DFT results

[DFT (PBEsol)] YSc2Hf3N6 (010) surface (C2/m), 4.8 Å film: γ_surf = 3.32 J/m2
[DFT (r2SCAN)] In2GaPSb2 (11-20) surface (P3m1), 8.7 Å film: γ_surf = 0.48 J/m2
[hybrid DFT (HSE06)] LuO2 (010) surface (C2/m), 7.1 Å film: γ_surf = 1.45 J/m2
[PET-MAD-S 1.6 (machine-learned potential)] half-Heusler HfPtPb (110) surface, 9.1 Å film: γ_surf = 1.55 J/m2
[DFT (PBEsol)] SrMn2C2 (I4/mmm), (100) surface, 5.3 Å film: γ_surf = 2.07 J/m2
[DFT (r2SCAN)] Mn (0001) surface (P6_3/mmc), 9.9 Å film: γ_surf = 2.99 J/m2
[DFT (r2SCAN)] Ba8ZnGa2 (C2/m), (110) surface, 5.5 Å film: γ_surf = 0.32 J/m2
[SevenNet-l3i5 (machine-learned potential)] V4W3Cr (P4/mmm), (110) surface, 8.5 Å film: γ_surf = 3.17 J/m2
[DFT (PBEsol)] Ca3CuIn3Si2 (10-10) surface (P-62m), 12.5 Å film: γ_surf = 0.94 J/m2
[PET-MAD-S 1.6 (machine-learned potential)] Sr2CdSb2 (100) surface (Cmc2_1), 4.7 Å film: γ_surf = 0.72 J/m2
[SevenNet-0 (machine-learned potential)] Bi2Ti2O7 (110) surface (C2/m), 16.7 Å film: γ_surf = 0.43 J/m2
[PET-OMat-S (machine-learned potential)] Ni3Sb (100) surface (I4/mmm), 3.7 Å film: γ_surf = 1.54 J/m2
[optB88-vdW] CaLaS2 (P4/mmm), (110) surface, 11.5 Å film (remark: doubtful: it includes the strain energy of another functional's geometry): γ_surf = 0.74 J/m2
[DFT (r2SCAN)] CsZnInP2 (010) surface (C2/m), 4.2 Å film: γ_surf = 0.42 J/m2
[DFT (LDA)] Pt2PdSn6 (10-10) surface (P-3m1), 11.8 Å film (remark: doubtful: it includes the strain energy of another functional's geometry): γ_surf = 0.96 J/m2
[DFT (LDA)] MgScZr2 (110) surface (Pmm2), 7.7 Å film (remark: doubtful: it includes the strain energy of another functional's geometry): γ_surf = 1.45 J/m2